{"formula": "aqueous cleavage of the Si-N bond of Si(NH2)2-NH in the ring Si(NH2)2NH(SiH2NH)2 (a cluster model of silicon nitride) by F⁻", "case": "3 extra explicit H2O, [etchant] = 1 M, associative pathway", "xc": "ωB97M-V/C-PCM//B3LYP-D4", "remark": "this method missed its lab check", "G(product complex) − G(separated reactants) at 25 °C [kJ/mol]": -0.1}
{"formula": "the aqueous cleavage of the Si-Ge bond of SiH3-GeH3 (a cluster model of SiGe) by F⁻", "case": "3 further explicit waters, etchant at 1 mol/L, associative path", "xc": "DLPNO-CCSD(T)/CBS//B3LYP-D4 plus ωB97M-V/SMD solvation", "remark": "this method missed its lab check", "G(product complex) − G(separated reactants) at 25 °C [kJ/mol]": -20.1}
{"formula": "the aqueous cleavage of the Si-C bond of SiF3-CH3 (a cluster model of a low-k organosilicate) by NH2O⁻", "case": "3 further explicit waters, etchant at 1 mol/L, associative path", "xc": "LC-ωPBE-D3(BJ)/SMD//B3LYP-D4", "remark": "this method missed its lab check", "G(product complex) − G(separated reactants) at 25 °C [kJ/mol]": -140.3}
{"formula": "aqueous cleavage of the B-N bond of B(OH)2-NHB(NH2)2 (a cluster model of boron nitride) by OH⁻", "case": "3 extra explicit H2O, [etchant] = 1 M, associative pathway", "xc": "PBE0-D3(BJ)/SMD//B3LYP-D4", "remark": "this method missed its lab check", "G(product complex) − G(separated reactants) at 25 °C [kJ/mol]": -23.0}
{"formula": "the aqueous cleavage of the Si-O bond of Si(OSiH3)2F-OSiH3 (a cluster model of SiO2) by two HF", "case": "3 further explicit waters, etchant at 1 mol/L, its parts already together, associative path", "xc": "ωB97M-V/SMD//B3LYP-D4", "remark": "this method missed its lab check", "G(product complex) − G(separated reactants) at 25 °C [kJ/mol]": 21.2}
{"formula": "Si–Si bond cleavage by aqueous HF2⁻ at the (100)-like Si(OH)F-Si edge site of the H-terminated Si10 cage cluster", "case": "3 extra explicit H2O, [etchant] = 1 M, associative pathway", "xc": "ωB97M-V/C-PCM//B3LYP-D4", "remark": "this method missed its lab check", "G(product complex) − G(separated reactants) at 25 °C [kJ/mol]": -107.8}
{"formula": "Si–N bond rupture upon HF attack on the silicon nitride model compound Si(OH)3-N(SiH3)2 in aqueous media", "case": "3 extra explicit H2O, [etchant] = 1 M, associative pathway", "xc": "ωB97M-V/C-PCM//B3LYP-D4", "remark": "this method missed its lab check", "G(product complex) − G(separated reactants) at 25 °C [kJ/mol]": -21.8}
{"formula": "Si–Si bond scission by NH2O⁻ in water for the silicon model cluster Si(SiH3)(OH)2–SiH3", "case": "3 extra explicit H2O, [etchant] = 1 M, associative pathway", "xc": "r²SCAN-D4/SMD//B3LYP-D4", "remark": "this method missed its lab check", "G(product complex) − G(separated reactants) at 25 °C [kJ/mol]": -113.2}
{"formula": "the aqueous cleavage of the Si-N bond of Si(NH2)3-NHCH3 (a cluster model of SiCN) by acid hydrolysis with H3O⁺", "case": "3 further explicit waters, etchant at 1 mol/L, associative path", "xc": "r²SCAN-D4/SMD//B3LYP-D4", "remark": "this method missed its lab check", "G(product complex) − G(separated reactants) at 25 °C [kJ/mol]": -144.9}
{"formula": "Si–Si bond scission by HF2⁻ in water for the silicon model cluster Si(SiH3)(OH)F–SiH3", "case": "3 extra explicit H2O, [etchant] = 1 M, associative pathway", "xc": "PBE0-D3(BJ)/SMD//B3LYP-D4", "remark": "this method missed its lab check", "G(product complex) − G(separated reactants) at 25 °C [kJ/mol]": -102.2}
{"formula": "F⁻-induced scission of the Ge-H bond of Ge(GeH3)2F-H (a Ge model cluster) in water", "case": "3 extra explicit H2O, [etchant] = 1 M, associative pathway", "xc": "r²SCAN-D4/SMD//B3LYP-D4", "remark": "this method missed its lab check; a structure keeps a stray imaginary mode", "G(product complex) − G(separated reactants) at 25 °C [kJ/mol]": 2.5}
{"formula": "NH2O⁻ attack on a Si(OSiH3)F2-OSiH3 cluster representing SiO2 with Si–O bond rupture in aqueous medium", "case": "3 extra explicit H2O, [etchant] = 1 M, associative pathway", "xc": "PBE0-D3(BJ)/SMD//B3LYP-D4", "remark": "this method missed its lab check", "G(product complex) − G(separated reactants) at 25 °C [kJ/mol]": -29.9}
{"formula": "aqueous W-O scission with the HF/H3O⁺ pair as the etchant (WO2(OH)-OWO2OH cluster for WO3)", "case": "3 additional explicit water molecules, 1 M preassociated etchant, incoming ligand binds to the metal first", "xc": "ωB97M-V/SMD//B3LYP-D4", "remark": "this method missed its lab check; includes the metal's uptake of water; the metal may hold too few waters; forms with a further bridge, which can be much lower, were left out", "G(product complex) − G(separated reactants) at 25 °C [kJ/mol]": -38.5}
{"formula": "the aqueous cleavage of the Al-O bond of AlF2(H2O)-OAl(OH)2(H2O) (a cluster model of Al2O3) by HF2⁻", "case": "3 further explicit waters, etchant at 1 mol/L, a path on which the metal first binds the new group", "xc": "PBE0-D3(BJ)/SMD//B3LYP-D4", "remark": "this method missed its lab check; includes the metal's uptake of water; the metal may hold too few waters; forms with a further bridge, which can be much lower, were left out", "G(product complex) − G(separated reactants) at 25 °C [kJ/mol]": -48.6}
{"formula": "rupture of the Si–N linkage of Si(NH2)3–NHSiH3 (a molecular model of silicon nitride) by H3PO4 and H3O⁺ acting together in water", "case": "associative mechanism, 3 additional explicit waters, preformed etchant complex at 1 mol/L", "xc": "ωB97M-V/C-PCM//B3LYP-D4", "remark": "this method missed its lab check", "G(product complex) − G(separated reactants) at 25 °C [kJ/mol]": -125.1}
{"formula": "the aqueous cleavage of the Si-O bond of Si(OH)3-OSi(OH)3 (a cluster model of SiO2) by acetic acid", "case": "3 further explicit waters, etchant at 1 mol/L, associative path", "xc": "r²SCAN-D4/SMD//B3LYP-D4", "remark": "this method missed its lab check", "G(product complex) − G(separated reactants) at 25 °C [kJ/mol]": 35.4}